Calculated properties

| Formula | System | Method | Remark | Result |
|---|---|---|---|---|
| hydroxylated α-cristobalite SiO₂(101) (4.9 OH/nm², single silanols) | etch step (*O)SiF2(CH3) + HF(g) + H2O(g) → *OH + H2O(g) + SiF3(CH3)(g) (HF breaking the last Si-O back bond, with H2O as the proton's relay), 1.63 nm² cell | transition-state theory on r2SCAN+rVV10 | this method missed its lab check on barriers; the products lie above the transition state | log10 of the rate constant of crossing the barrier in s⁻¹ (from the adsorbed state, 25 °C) -2.7; log10 of the rate constant of crossing the barrier in s⁻¹ (from the adsorbed state, 250 °C) 3.7; log10 of the rate constant of crossing the barrier in s⁻¹ (from the adsorbed state, 600 °C) 7.1 |
| clean Ge(001)-2×1 | reaction PH2C(CH3)3(g) → PHC(CH3)3* + H* (dissociative adsorption) at neighbouring atoms of two dimers in one row (bare Ge and bare Ge), 2.56 nm² cell | transition-state theory on r2SCAN+rVV10 | this method missed its lab check on barriers | log10 of the rate constant of crossing the barrier in s⁻¹ (from the adsorbed state, 300 °C) 6.4; log10 of the rate constant of crossing the barrier in s⁻¹ (from the adsorbed state, 400 °C) 7.4; log10 of the rate constant of crossing the barrier in s⁻¹ (from the adsorbed state, 500 °C) 8.1 |
| otherwise H-covered Si(110) | reaction CH3* + H* → CH4(g) (recombinative desorption) at two top atoms that face each other across a trough (Si-CH3 and Si-H), 1.25 nm² cell | transition-state theory on HSE06-D3(BJ)//r2SCAN+rVV10 with a CCSD(T) cluster correction | r2SCAN+rVV10 missed its lab check on barriers | log10 of the rate constant of crossing the barrier in s⁻¹ (from the start of the path, 400 °C) -10.9; log10 of the rate constant of crossing the barrier in s⁻¹ (from the start of the path, 600 °C) -5.3; log10 of the rate constant of crossing the barrier in s⁻¹ (from the start of the path, 800 °C) -1.8; log10 of the rate constant of crossing the barrier in s⁻¹ (from the start of the path, 1000 °C) 0.6 |
| β-Si3N4(0001) with 6.0 NH2 and 6.0 NH per nm² | reaction Ta-N-H* + TaCl5 → Ta-N-TaCl4* + HCl (next cycle's ligand exchange; following N-H* + TaCl5 → N-TaCl4* + HCl and then N-TaCl4* + NH3 → N-TaCl3(NH2)* + HCl and then N-TaCl3(NH2)* + NH3 → N-TaCl2(NH2)2* + HCl and then N-TaCl2(NH2)2* + NH3 → N-TaCl(NH2)3* + HCl and then N-TaCl(NH2)3* + NH3 → N-Ta(NH2)4* + HCl; the grafted Ta is bonded to one NH of the surface), 1.50 nm² cell | transition-state theory on HSE06-D3(BJ)//r2SCAN+rVV10 with a ωB97M-V cluster correction | r2SCAN+rVV10 missed its lab check on barriers; a lower path may exist; the products lie above the transition state; the saddle may be that of another motion | log10 of the rate constant of crossing the barrier in s⁻¹ (from the adsorbed state, 100 °C) 6.5; log10 of the rate constant of crossing the barrier in s⁻¹ (from the adsorbed state, 200 °C) 8.0; log10 of the rate constant of crossing the barrier in s⁻¹ (from the adsorbed state, 300 °C) 8.9; log10 of the rate constant of crossing the barrier in s⁻¹ (from the adsorbed state, 400 °C) 9.6 |